First-principles data

Au1 Ga1 Sr3 (C2/m), Au-197 Mossbauer data / r2SCAN / Au quadrupole splitting: -1.03 mm/s / EFG Vzz (Au): -8.84 ×10²¹ V/m² / quadrupole asymmetry parameter for gold: 0.81
Ge2 Pt1 Y1 (Immm) / r2SCAN + spin-orbit coupling (remark: The undoped crystal's own electrons and holes change the coefficient by 10 μV/K or more up to 10²¹ per cm³ at 300 K, up to 10²¹ at 600 K and up to 10²¹ at 900 K, and the second set's often at heavier doping and lower temperature too. Those values hang on the overlap, and on giving electrons and holes the same relaxation time. HSE06 gives these bands no gap) / thermoelectric power of the undoped crystal at 300 K with density-of-states scattering: -3 μV/K / thermoelectric power of the undoped crystal at 600 K with density-of-states scattering: 4 μV/K / thermoelectric power of the undoped crystal at 900 K with density-of-states scattering: 9 μV/K
Cs1 F6 Re1 (R-3) / r2SCAN / one-dimensional rms displacement of Cs atoms at 0 K: 0.052 Å / one-dimensional rms displacement of Re atoms at 0 K: 0.041 Å / one-dimensional rms displacement of F atoms at 0 K: 0.081 Å
potassium cyanamide (C2/m), at 300 K / r2SCAN / median mean free path (MFP) of heat-conducting phonons: 7.0 nm / median phonon scattering time for heat-carrying modes: 2.5 ps
film of cubic silicon (111) on tetragonal niobium dioxide (101) / r2SCAN+rVV10 / interface separation energy: 1.92 J m⁻² / dipole potential step across the interface: 1.04 eV
In0.25Al0.125Ga0.625N/InGaN (In content 25%) on GaN(0001) / HSE06 + spin-orbit coupling (remark: this method failed a lab check: barrier for holes) / valence band lineup (In0.25Al0.125Ga0.625N measured from In0.25Ga0.75N): -0.108 eV
Al7 In1 N8 (Cm) / r2SCAN / powder SHG coefficient: 0.97 pm/V / maximum SHG coefficient d for parallel pump and harmonic polarizations: 2.18 pm/V / Miller's ratio: 0.022 pm/V
Bi2 Ca3 O1 (Cmcm) / r2SCAN+rVV10 / daylight transmission at 10 nm thickness: 67 %
Ge1 P7 (P2_1/c) / HSE06 + spin-orbit coupling / Seebeck coefficient α without doping (second most conductive axis, T = 600 K): 38 μV/K
Ag2 Ge1 S2 Te1 (Imm2), antimony dopant on a germanium site (Sb_Ge) / HSE06 / charge-state transition level (+1/0) referenced to the VBM: 0.64 eV / charge-state transition level (+1/0) under the CBM: 0.34 eV / charge-state transition level (0/-1) referenced to the VBM: 0.84 eV / charge-state transition level (0/-1) under the CBM: 0.15 eV
ZnMoTeO6 (P21212), Mo vacancy / HSE06 / charge-state transition level (+2/+1) referenced to the VBM: 1.33 eV / charge-state transition level (+2/+1) under the CBM: 2.80 eV / charge-state transition level (+1/0) referenced to the VBM: 1.44 eV / charge-state transition level (+1/0) under the CBM: 2.69 eV / charge-state transition level (0/-2) referenced to the VBM: 1.66 eV / charge-state transition level (0/-2) under the CBM: 2.47 eV
Ge2 La1 Mn1 Sc1 (I-4m2) / r2SCAN + spin-orbit coupling / magnetocrystalline anisotropy constant: 0.036 MJ/m³ / magnetic anisotropy energy (MAE): 0.024 meV per magnetic atom
LaNiIrO6 (P312) / r2SCAN / Weiss constant θ: -65 K
Pt2 Ti5 V1 (P-4m2) / r2SCAN / EFG Vzz (Pt): 4.00 ×10²¹ V/m² / quadrupole asymmetry parameter for platinum: 0.03
Sc4AuIn3 (P4/mmm) / r2SCAN / EFG Vzz (Au): 7.56 ×10²¹ V/m² / quadrupole asymmetry parameter for gold: 0.00 / Au NQCC (absolute value): 100 MHz / max. NQR freq. (Au): 50.0 MHz
Y2AuSi2 (C2/m), 197Au Mössbauer spectrum / r2SCAN / Au quadrupole splitting: 1.76 mm/s / EFG Vzz (Au): 16.5 ×10²¹ V/m² / quadrupole asymmetry parameter for gold: 0.17
MgGa2SiN4 (I-42m), neutral Ga vacancy, Ga-rich / r2SCAN / unrelaxed formation energy E_f: 8.03 eV
P43212 SiO2(001) on Fm-3m LuN(100) / r2SCAN+rVV10 / interface separation energy: 1.50 J m⁻²
Cu4 Pt3 (R3) / r2SCAN / EFG Vzz (Pt): -3.09 ×10²¹ V/m² / quadrupole asymmetry parameter for platinum: 0.98
orthorhombic tin monosulfide (100) on top of monoclinic arsenic triselenide (010) / r2SCAN+rVV10 with HSE06 band edges (remark: this method missed its lab check) / conduction band lineup (SnS measured from As2Se3): 0.11 eV
Mo1 Rh1 V2 (P4/mmm) / r2SCAN + spin-orbit coupling / μ_orb of Rh (spins ∥ c): 0.005 Bohr magnetons / Rh orbital moment for magnetization along the a axis: 0.006 Bohr magnetons
Ir2 Nd1 Si2 (I4/mmm) / r2SCAN / EFG Vzz (Ir): -4.50 ×10²¹ V/m² / quadrupole asymmetry parameter for iridium: 0.00 / Ir NQCC (absolute value): 88.8 MHz / max. NQR freq. (Ir): 44.4 MHz
Si0.25Ge0.75/Si0.90625Sn0.09375 on Si0.25Ge0.75(001) / HSE06 + spin-orbit coupling (remark: the electron barrier from the first layer into the second missed its lab check) / valence band lineup (Si0.25Ge0.75 measured from Si0.90625Sn0.09375): 0.335 eV / calculated Eg(Si0.90625Sn0.09375): 0.804 eV
thorium nitride iodide (P4/nmm) / GW (G0W0@r2SCAN) / calculated bandgap energy: 4.00 eV